Computed values

LDA+SOC predicts that AuMnS2 (R-3m) has an electronic density of states near the Fermi level (within about 0.2 eV) of 0.298 states/eV per atom, a largest on-site spin moment of 1.895 Bohr magnetons and a largest orbital moment magnitude on any atom of 0.024 Bohr magnetons. optB88-vdW gives Ga3In2Bi5 (I-4m2) an electronic density of states near the Fermi level (within about 0.2 eV) of 0.163 states/eV per atom. DFT-PBEsol gives WSi3C4 (Amm2) ((001) plane strained biaxially by -4.5%) an electronic density of states near the Fermi level (within about 0.2 eV) of 0.267 states/eV per atom, a total energy per atom referenced to zero strain of 46.62 meV/atom and a mean in-plane normal stress in the tension-positive convention of -16.36 GPa. HSE12s gives NiZnGaAl (F-43m) an electronic density of states near the Fermi level (within about 0.2 eV) of 0.376 states/eV per atom and a Fermi velocity averaged over the Fermi surface of 8.139 10⁵ m/s.